Calculated properties

According to PET-OMat-S (machine-learned potential), Ca3CTe in No. 221 has a lowest Γ-point phonon frequency excluding acoustic modes (imaginary reported as negative) of 55.64 cm^-1.